First-principles data

alpha-Al2O3 [R-3c], N at the O position (NO), defects of charge -1 at 1×10²⁰ cm⁻³, 300 K, single-mode relaxation time approximation, no scattering by free electrons or holes | PBEsol (partly with r²SCAN force constants) + T-matrix and Boltzmann transport (remark: the same calculation in r2SCAN missed its lab check on dopants that give free carriers; the defect's scattering is probably a little low) | frequency at which the cumulative κL reaches 50% of its total: 4.8 THz | cutoff phonon mean free path for 50% accumulation of κ_lat: 52 nm
wurtzite AlN with Mg on 25% of the cation sites and Ti on 25% of the cation sites, stress-free, one quasi-random Al24Mg12Ti12N48 cell | r²SCAN | longitudinal wave velocity along the c axis at constant electric displacement: 8.66 km s⁻¹
polar orthorhombic (Pca21) ZrO2 with Zn on 3.12% of the cation sites and compensating vacancies on 1.56% of the O sites, (111) thin film under +2% biaxial strain, one quasirandom Zr31ZnO63 supercell | GGA-PBEsol (remark: not checked against measurements) | mean static dielectric constant at fixed strain: 29.6 | ε⊥ (static, normal to the film plane, fixed strain): 28.7 | average ion-clamped dielectric constant ε∞: 5.45 | long-axis (a) static dielectric constant, strain-clamped: 23.5 | constant-strain static dielectric constant, b-axis component: 32.0 | clamped static relative permittivity along the polar axis c: 33.2
amorphous HfO2 with 6.7 OH per nm², C atom (bonded to H and 2 N; C-N 1.33 to 1.34 Å) of intact adsorbed 1,2,4-triazole, coverage 0.84 per nm² | r²SCAN ΔSCF on r²SCAN+rVV10 geometries (remark: its lab check passed, but had no case like this; one small patch, and a learned potential made the glass; less sure, as electrons probably drifted into a level that the hole pulls down) | C 1s core-electron binding energy (CEBE) from the adsorbate-free substrate's vacuum level on a scale anchored to one measured line: 291.78 eV
Cl on O's site in amorphous InGaZnO4, at an O site originally bonded to Ga at 1.83 Å, Ga at 1.85 Å, Zn at 1.96 Å, Fermi level at the conduction band minimum, against ½Cl2 and ½O2 | r²SCAN (remark: a learned potential made the glass; not checked against measurements; one site in one model) | formation energy of the defect in the +1 charge state: 1.61 eV
Zn in place of one Al atom in the top plane of the Al-terminated RuAl(100) surface | r²SCAN+rVV10 on rescaled rev-vdW-DF2 geometries (remark: the same calculation in rev-vdW-DF2 missed its lab check on pure metals) | E_f(Zn_Al) with respect to solid Zn and Al: 0.82 eV | segregation energy relative to the equivalent site 5.8 Å below the surface (negative if this site is favored): -1.00 eV
an isolated pair of neutral Ga and Os atoms, lowest electronic state found | scalar-relativistic r²SCAN | ε_HOMO(R = 0.35 Å): -1.99 eV | ε_HOMO(R = 0.4 Å): -1.88 eV | ε_HOMO(R = 0.45 Å): -2.03 eV | ε_HOMO(R = 0.5 Å): -3.14 eV | ε_HOMO(R = 0.6 Å): -5.26 eV | ε_HOMO(R = 0.7 Å): -5.05 eV
an isolated pair of neutral Cl and Zr atoms, lowest electronic state found, the interaction energy over the bare nuclei's repulsion | scalar-relativistic r²SCAN (remark: not checked against measurements) | interatomic screening function at 0.25 Å separation: 0.191 | interatomic screening function at 0.3 Å separation: 0.150 | interatomic screening function at 0.35 Å separation: 0.122 | interatomic screening function at 0.4 Å separation: 0.0997 | interatomic screening function at 0.45 Å separation: 0.0798 | interatomic screening function at 0.5 Å separation: 0.0646
a-In–Ga–Zn–O with cation ratio In:Ga:Zn = 1:2:1, Ga atom (bonded to 4 O; 2.66 Å from the defect) at interstitial H (charge -1; as H on metal; nearest metals Ga at 1.6 Å, Ga at 2.4 Å, Ga at 2.7 Å, Ga at 2.8 Å and Zn at 3.4 Å) | HSE06 on r²SCAN geometries (remark: such values missed their lab check; a learned potential made the glass; usually not the lowest form at this charge) | nuclear quadrupole coupling constant C_Q of ⁷¹Ga: 13.1 MHz
gas-phase dissociation SiH3OO⁻ (rearranged) → O2⁻ + SiH3, parent molecule: silylperoxyl radical | ωB97M-V//ωB97X-D3(BJ) (remark: not checked against measurements) | energy change on dissociation at 0 K: 4.34 eV
amorphous In2O3 (a-In2O3), In atom (bonded to 5 O; to 6 O without the defect; 2.52 Å from the defect) at an O vacancy holding two H (charge +2; as one H on metal and a hydroxyl; the missing O was bonded to 4 In; nearest metals In at 1.9 Å, In at 2.2 Å, In at 2.3 Å, In at 2.5 Å and In at 3.7 Å) | r²SCAN (remark: such values missed their lab check, which had only other elements; a learned potential made the glass) | quadrupole coupling constant C_Q of ¹¹⁵In: -279 MHz | quadrupole asymmetry parameter η: 0.26
breaking of the Si-O bond in a cluster model of SiO2, Si(OH)3-OSi(OH)3, on reaction with OH⁻ in the aqueous phase, plus 3 explicit H2O, etchant conc. 1 M, proceeding associatively on a path other than the lowest found | PBE0-D3(BJ)/SMD//B3LYP-D4 (remark: this method missed its lab check) | free energy of activation ΔG_act (25 °C, max. rise from reactants or any prior minimum): 63.6 kJ/mol
the reactant complex of the gas-phase reaction HfCpCl3 + Si(OOH)(OSiH3)3 → Hf(OOSi(OSiH3)3)CpCl2 + HCl, singlet; second reactant: a molecular model of a hydroperoxide; surface modeled: silica | PBE0-D3(BJ)//ωB97X-D3(BJ) (remark: not checked against measurements) | relative enthalpy at 298 K (vs. separated reactants): -52.4 kJ/mol
monoclinic (P21/c) HfO2 where Y and Ti occupy 6.25% and 3.12% of the cation sites and compensating vacancies occupy 1.56% of the O sites, fully relaxed Hf29Y2TiO63 supercell, one special quasi-random structure | r²SCAN | mean static dielectric constant at fixed strain: 17.8 | lowest principal static dielectric constant at constant strain: 15.3 | intermediate principal static κ at fixed strain: 18.2 | maximum principal static dielectric constant, strain-clamped: 19.8
atomic P on the Al-terminated γ-TiAl(110) surface, indices of the four-atom cell, 1.5 P atoms/nm², most stable site | BEEF-vdW on rescaled rev-vdW-DF2 geometries (remark: the same calculation in rev-vdW-DF2 missed its lab check on pure metals) | E_ads(P) vs. PH3(g) − 3/2 H2(g) (exothermic if < 0): -1.41 eV
clean Cu2O(111) with adsorbed N2H4, molecularly adsorbed at 0.81 per nm² | r²SCAN+rVV10 | adsorbate charge state from Bader charge analysis (net charge, electron gain negative): 0.16 e | E_vac(after adsorption) − E_vac(before adsorption): -0.37 eV
SiO2(101) (α-cristobalite) with a surface hydroxyl density of 4.9 nm⁻² in the form of single silanols, etch step (*O)2(*S)SiF + HF(g) + H2O(g) → (*O)(*S)SiF2 + *OH + H2O(g) (HF breaking the Si-O back bond, with H2O as the proton's relay; S in place of one of the site's O neighbours), 1.63 nm² slab cell | rev-vdW-DF2//r²SCAN+rVV10 (remark: not checked against measurements; a better way to the gas may need less) | energy change on desorption of the gaseous product: 0.37 eV
P in place of one N atom 0.8 Å below the N-terminated ε-TaN(10-11) surface | BEEF-vdW on rescaled rev-vdW-DF2 geometries (remark: the same calculation in rev-vdW-DF2 missed its lab check on pure metals) | substitution energy (P taken from gaseous PH3 minus 3/2 H2, N returned to gaseous NH3 minus 3/2 H2): 0.04 eV | segregation energy relative to the equivalent site 4.8 Å below the surface (negative if this site is favored): -2.82 eV
solid Ga(C7H13N2)(Me)2 (C7H13N2 has SMILES CN=C(C)C=C(C)[N-]C), molecular crystal, space group Pmmn, 2 formula units per primitive cell, hypothetical packing copied from the Al analogue | r²SCAN-D4//rev-vdW-DF2 (remark: the same calculation in rev-vdW-DF2 missed its lab check on differences between like compounds; melting and decomposition are ignored; this method overstates metal-organics' vapor pressures, on average over tenfold) | log₁₀[p_vap(25 °C)/Pa]: -0.1 | log₁₀[p_vap(75 °C)/Pa]: 2.2 | log₁₀[p_vap(125 °C)/Pa]: 4.0 | sublimation point at 1 Torr: 345 K
gas-phase dissociation TaO(OMe) → Ta(OMe) + O | r²SCAN-D4//ωB97X-D3(BJ) (remark: not checked against measurements) | 0 K bond dissociation energy: 8.50 eV
reaction Ru(tmm)(CO)3* → Ru(CH2C(CH)CH2)(CO)3* + H* on Ru(0001) precovered with 3.8 NH per nm², 1.59 nm² cell, tmm: trimethylenemethane | harmonic transition-state theory on optB88-vdW//rev-vdW-DF2 (remark: the same calculation in rev-vdW-DF2 missed its lab check on clean surfaces' barriers; may be too fast, as any rise to the separated fragments isn't counted) | log10(sr) at 300 °C, with sr the reactive sticking coefficient without blocking by the layer: 0.0
bcc molybdenum (110) junction containing 21.4 oxygen atoms per square nanometre at the interface, bottom-to-top order, close-packed directions parallel | r²SCAN + Landauer transport (remark: this method missed its lab check on sharp joins of pure metals; an idealized interface; a lower structure may exist) | RA: 3.35 fΩ m² | mean electron reflectivity: 79.5 % | Landauer–Büttiker conductance per unit area: 0.2373 ×10¹⁵ S/m²
a-In–Ga–Zn–O with cation ratio In:Ga:Zn = 2:1:1, Ga atom (bonded to 4 O; 3.55 Å from the defect) at an O vacancy holding two H (charge +2; as one H on metal and a hydroxyl; the missing O was bonded to 2 Ga and 1 Zn; nearest metals Ga at 1.8 Å, Ga at 1.9 Å, Zn at 2.1 Å, Ga at 2.5 Å and Ga at 3.7 Å) | r²SCAN (remark: such values missed their lab check; a learned potential made the glass) | nuclear quadrupole coupling constant C_Q of ⁷¹Ga: 17.6 MHz | quadrupole asymmetry parameter η: 0.53
orthorhombic HfSi [Pnma], native Hf interstitial (Hf(i)), (Hf-Hf)_Hf split interstitial, lowest-energy form found | r²SCAN | point-defect relaxation volume from a 96-site supercell calculation: 31.4 Å³ | Bader charge on the interstitial Hf atom: 0.40 e
gaseous P(OMe)3, name: trimethoxyphosphine | binary-encounter-Bethe (BEB) theory on Hartree-Fock orbitals with an ωB97M-V threshold (remark: not checked against measurements) | maximum total EI cross section: 15.2 Å² | electron energy at the peak of the ionisation cross section: 84 eV
gas-phase ion-pair formation e⁻ + GeCl3(OEt) → GeCl3⁻ + OEt⁺ (rearranged) + e⁻ | B2GP-PLYP-D3(BJ)//ωB97X-D3(BJ) (remark: not checked against measurements) | thermochemical onset at 0 K: 6.21 eV
Si(100)-(2×1):H with one H bonded to each Si of every dimer, band of the Hf-N stretch of N bonded to two C and Hf (mixed with the rock of CH3 bonded to N; 2 modes per cell) at the reacting site after the step Si-H* + HfCp(NMe2)3 → Si-Hf(C5H5)(NMe2)2* + HNMe2, 1.2 nm² per periodic cell | GGA-PBEsol (remark: not checked against measurements; the product may have lower forms) | out-of-plane IR intensity per cell: 0.5 km/mol
acid–base equilibrium [CrF(H2O)5]²⁺ ⇌ H⁺ + [CrF(OH)(H2O)4]⁺ in aqueous medium | ωB97M-V/SMD//B3LYP-D4 with 12 explicit outer waters (remark: this method missed its lab check; the method's mean absolute error on like measurements is 1.6 log units) | ionisation constant pKa at 25 °C: 2.6 | standard reaction Gibbs energy at 25 °C: 15.0 kJ/mol
the aqueous cleavage of the Si-Si bond of SiF3-Si(SiH3)3 (a cluster model of silicon) by water, 3 further explicit waters, in pure water, associative path | ωB97M-V/C-PCM//B3LYP-D4 (remark: this method missed its lab check) | free energy of activation ΔG_act (25 °C, max. rise from reactants or any prior minimum): 90.4 kJ/mol | log10(k_Eyring/s⁻¹) per bond at 25 °C in pure water: -3.0
SiH4 adsorbed on bare Rh(111), coverage 1.01 per nm², reacted: split into SiH (on Rh) and 3 × H (on Rh), 3 Si-H bonds opened | rev-vdW-DF2 (remark: the same calculation in r2SCAN+rVV10 missed its lab check) | energy of reactive adsorption from the gas phase, negative for exothermic adsorption: -3.46 eV
H_i defect in amorphous Ga-Zn oxide, cation ratio Ga:Zn = 5:1, model 4 (174 atoms/cell) | r²SCAN (remark: a learned potential made the glass; the activation energy is too high, to judge by measurements) | Em (long-range, from the deepest site), q = +1: 1.58 eV
splitting of a free OsO2Cl molecule into neutral OsOCl and O fragments | B2GP-PLYP-D3(BJ)//ωB97X-D3(BJ) (remark: not checked against measurements; includes a large, rough spin-orbit shift) | 0 K bond dissociation energy: 6.17 eV